HSE06 run on F8 La1 Sr2(001) surface (Immm), 12.1 Å thin film finished: theoretical band gap = 0.0 eV
HSE06 run on Ni1 Pt1 (P2/m) finished: theoretical band gap = 0.0 eV; vs lab value: Pt0.5Ni0.5 (alloy, disordered fcc, Fm-3m): band gap = 0 eV (a metal, no gap)
PBE0 run on MgHg4Se4Te (I-4m2) finished: theoretical band gap = 0.7 eV
HSE06 run on V9 W1(010) surface (P2_1/m), 4.2 Å thin film finished: theoretical band gap = 0.0 eV
HSE06+D3(BJ) run on Hf3 Te2 (I4/mmm), two-dimensional structure, number of layers: 3 finished: theoretical band gap = 0.0 eV
PBEsol run on N5 Sc4 Y1 (C2/m) finished: theoretical band gap = 0.0 eV
HSE06 run on WPt2, (010) film, about 8 Å thick, with Au for the outermost Pt finished: theoretical band gap = 0.0 eV
r2SCAN run on Ag1 Au1 Pd2 Sn4(10-10) surface (P-3m1), 10.8 Å thin film finished: theoretical band gap = 0.0 eV
sX-LDA run on Mg2SeTe (R-3m) finished: theoretical band gap = 0.7 eV
HSE06 run on Sc8 Te1(10-10) surface (P-62m), 14.5 Å thin film finished: theoretical band gap = 0.0 eV
optB88-vdW run on O2 Sc4 Sn3 Y2 (I4/mmm) finished: theoretical band gap = 0.0 eV
HSE06 run on Al3 Pt4 Sc1 (R-3m) finished: theoretical band gap = 0.0 eV
HSE06 run on InAlPSb (P21/m), (010) surface, 9.9 Å film finished: theoretical band gap = 0.0 eV
optB86b-vdW run on PaO2 (Fm-3m), (311) surface, 8.1 Å film finished: theoretical band gap = 0.0 eV
r2SCAN run on Ga6 Hf1 Ti5 (Immm) finished: theoretical band gap = 0.0 eV
HSE06 run on Mo1 Pd12(001) surface (Im-3), 11.0 Å thin film finished: theoretical band gap = 0.0 eV
SOGGA run on CGeSi3 (Imm2) finished: theoretical band gap = 0.0 eV
LDA run on Hf2S3Se (Pm), sheet, 3 layers finished: theoretical band gap = 0.8 eV
DSH run on Al2 Ba1 Se4 (Cccm) finished: theoretical band gap = 4.7 eV
HSE06 run on Ga3 Y1 Zn1(100) surface (I4mm), 8.3 Å thin film finished: theoretical band gap = 0.0 eV
HSEsol run on ZnTe (Pmmn), (010) surface, 19.8 Å film finished: theoretical band gap = 2.2 eV; vs lab value: bulk ZnTe (cubic, F-43m): band gap = 2.2 eV (298 K)
rSCAN run on Cd1 Ge1 In2 N4 (I-42m) finished: theoretical band gap = 0.5 eV
HSE06 run on Pt1 Sr1 Zn1(11-20) surface (P6_3/mmc), 8.7 Å thin film finished: theoretical band gap = 0.0 eV
rev-vdW-DF2 run on ordered Sc2Se1.5S1.5 (C2/m) finished: theoretical band gap = 1.1 eV